DFT results

crystal  symmetry  case  functional  remark  result  measured
RbNaMgO2  C2/c  at 20 GPa  DFT (r2SCAN)  without LO-TO splitting  top zone-centre optical mode 763 cm^-1  -
Ta2AuZn  Cmm2  -  hybrid DFT (HSE06)  doubtful: it includes the strain energy of another functional's geometry  formation energy -0.09 eV atom⁻¹  -
CaZnSn  F-43m  -  PET-MAD-S 1.6 (machine-learned potential)  -  lowest optical-branch frequency at the BZ center (negative for an imaginary mode) 144.8 cm^-1  -
W2Mo2Si5Ge3  I4mm  -  rMS-RPBEl  -  cell volume per atom 14.0 Å³/atom  -
SrCaAg2Ga2  P-3m1  -  DFT (r2SCAN)  -  density 5.587 g/cm³; average nearest-neighbor distance ⟨dNN⟩ 2.889 Å; a 4.646 Å; cell length c 7.679 Å; average nearest-neighbor distance at the 3-coordinate Ag site 2.682 Å  -
Ba2SiTe4  P21/m  -  DFT (PBEsol)  -  formation energy -1.06 eV atom⁻¹  -
NaYAs2O7  C2  -  mBEEF  -  calculated band gap 4.40 eV  -
GaAl4As4Bi  I-4m2  -  mBJ  -  calculated band gap 1.07 eV  -
Li2H6PtO6  P-3  -1.5% biaxial strain in the (0001) plane  MACE-MPA-0+D3(BJ) (machine-learned potential)  -  lowest optical-branch frequency at the BZ center (negative for an imaginary mode) 188.9 cm^-1  -
HfMoNiSi2  I-4m2  fixed HfCoNiSi2 cell  hybrid DFT (HSE06)  -  near-Fermi-level density of states (DOS, window half-width ≈ 0.2 eV) 0.508 states/eV per atom  -
Ag2ZnSiSe2S2  Pc  -  DFT (PBEsol)  doubtful  mean clamped-ion dielectric constant 7.547; polarization-averaged long-wavelength refractive index 2.747  -
TiAgCu4  F-43m  -  hybrid DFT (HSE06)  -  formation energy 0.02 eV atom⁻¹  -
Mg2Zn3S3Te2  R3m  +2% [1-100] uniaxial strain  DFT (PBEsol)  -  energy difference ΔE with respect to the unstrained lattice 1.916 meV/atom; stress along the uniaxial loading direction (positive for tension) 1.291 GPa  -
Ag2HgGeSe4  I-42m  -  HSE12  -  calculated band gap 0.85 eV  -
AgMnAlTe3  Cm  -  TM  not the ground state; doubtful  mh* (harmonic average over directions) 0.268 mₑ  -
CsAuMnTe2  Cmme  fixed CsAuHgTe2 cell  r²SCANh  -  calculated band gap 2.01 eV  -
Sc2CuAgSe4  Cm  -  DFT-LDA  doubtful: it includes the strain energy of another functional's geometry  E_mix (ref. ScCuSe2 and ScAgSe2, both C2/m) 24.22 meV/atom  -
HfNb2TaN4  P3m1  -  PET-OMat-S (machine-learned potential)  -  formation energy -1.25 eV atom⁻¹  -
bcc molybdenum  -  -0.5% [110] uniaxial strain  DFT-LDA  -  calculated band gap 0.00 eV  unstrained Mo (Im-3m): band gap = 0 eV (a metal, no gap)
AgYAl4  Immm  fixed MgYAl4 cell  SG4  -  near-Fermi-level density of states (DOS, window half-width ≈ 0.2 eV) 0.435 states/eV per atom  -
Ba2Ni3  P-3m1  -  rMS-RPBEl  -  near-Fermi-level density of states (DOS, window half-width ≈ 0.4 eV) 0.981 states/eV per atom  -
Pt8Ag  I4/mmm  on the lattice of Pt8Cu  DFT (PBEsol)  -  calculated band gap 0.00 eV  -
Al4PAs2Sb  P-4m2  -  PET-OMat-S (machine-learned potential)  -  formation energy -0.40 eV atom⁻¹  -
Na2CdI4  Cmmm  -  DFT (r2SCAN)  -  formation energy -1.29 eV atom⁻¹  -